formula & space group & system & method & remark & result & experiment \\
\hline
fluorite-type cobalt disilicide & Fm-3m, No. 225 & - & PW91 & - & density of states within about 0.2 eV of the Fermi level 0.351 states/eV per atom; mean Fermi velocity 7.382 10⁵ m/s; shear modulus (Hill average) 65.25 GPa; Young's modulus (Hill average) 174.7 GPa; elastic constant C11 238.3 GPa; elastic constant C12 151.1 GPa & Young's modulus = 160 GPa, C11 = 225 GPa (single crystal, 298 K, ultrasonic), C12 = 138 GPa (single crystal, 298 K, ultrasonic) \\
L12 TiZn3 & - & - & WC & without LO-TO splitting & highest zone-center phonon frequency 280 cm-1 & - \\
Bi3Ta3Te4Se2 & P3m1, No. 156 & - & optB88-vdW & - & density of states within about 0.4 eV of the Fermi level 0.355 states/eV per atom & - \\
wurtzite aluminum nitride & P6_3mc, No. 186 & +1% (0001) biaxial strain & GW (G₀W₀@LDA) & - & calculated band gap 5.68 eV & unstrained AlN (2H, P63mc): band gap = 6.2 eV (direct) \\